DFT results

formula & method & result \\
\hline
Ho on BeTe(001) & r²SCAN & interface energy -1.21 J/m2 \\
CoSi2 on Si(111) & r²SCAN & interface energy 0.641 J/m2 \\
Si(001) covered by Zr₅Si₃ & r²SCAN & interface energy 0.953 J/m2 \\
Ge(111) covered by Rh₂Ge & r²SCAN & interface energy 0.517 J/m2 \\
Ga₂AsP(001) covered by Ru₂Si & r²SCAN & interface energy 0.967 J/m2 \\
SiGe(110) covered by Ca & r²SCAN & interface energy -1.42 J/m2 \\
Ca on CdTe(110) & r²SCAN & interface energy -4.04 J/m2 \\
ZrN on InP(110) & r²SCAN & interface energy 1.49 J/m2 \\
ZnTe(110) covered by Os & r²SCAN & interface energy 1.95 J/m2 \\
Os on InP(110) & r²SCAN & interface energy 1.33 J/m2 \\
InGaAs₂(001) covered by Sn & r²SCAN & interface energy 0.455 J/m2 \\
InAlAs₂(001) covered by Sb & r²SCAN & interface energy 0.484 J/m2 \\
InGaP₂(110) covered by Sn & r²SCAN & interface energy 0.508 J/m2 \\
AlP(110) covered by TiSi & r²SCAN & interface energy 1.35 J/m2 \\
Pt2Si on CdZnTe2(001) & r²SCAN & interface energy 0.953 J/m2 \\
AlAs(110) covered by LaSi & r²SCAN & interface energy -0.693 J/m2 \\
GaAs(001) covered by CaSi & r²SCAN & interface energy -0.490 J/m2 \\
Ge(110) covered by Sc₅Si₃ & r²SCAN & interface energy -0.589 J/m2 \\
CdSe(0001) covered by Ru₂Si & r²SCAN & interface energy 1.22 J/m2 \\
Cu on BP(001) & r²SCAN & interface energy 1.35 J/m2 \\
InAlP₂(110) covered by Cd & r²SCAN & interface energy 0.569 J/m2 \\
In₂AsP(001) covered by Pd₂Si & r²SCAN & interface energy 0.751 J/m2 \\
Au/Ir metal–metal heterointerface & r²SCAN & interfacial energy 1.03 J/m2; ideal work of adhesion 2.36 J/m2 \\
Zr on Ga2AsSb(110) & r²SCAN & interface energy -1.48 J/m2 \\